rev-vdW-DF2 run on Ru(OH) on Ru(10-11) finished: shortest bond from adsorbate Ru to surface Ru = 2.42 Å, Ru-O bond length within the adsorbate = 1.87 Å, O-H bond length within the adsorbate = 0.98 Å